potassium hexahydroxostannate [R$\bar{3}$] | r2SCAN | K 3p PDOS per atom integrated over occupied states 6.0 | mean energy of the filled potassium 3p states measured from the valence band edge -10.87 eV | Sn 5s PDOS per atom integrated over occupied states 0.7 | mean energy of the filled tin 5s states measured from the valence band edge -6.19 eV | Sn 5p PDOS per atom integrated over occupied states 1.0 | mean energy of the filled tin 5p states measured from the valence band edge -3.61 eV